First-principles data

formula & system & method & shortest bond from adsorbate N to surface Si [Å] & shortest hydrogen bond (N-H···F, from the adsorbate's H to the acceptor) [Å] & largest change in C-N bond length on adsorption [Å] & largest change in N-H bond length on adsorption [Å] & largest change in C-C bond length on adsorption [Å] \\
\hline
aniline adsorbed on α-quartz SiO2(0001) with 9.7 F per nm² & coverage 0.70 per nm², intact & r2SCAN+rVV10 & 2.09 & 2.11 & 0.053 & 0.012 & -0.011 \\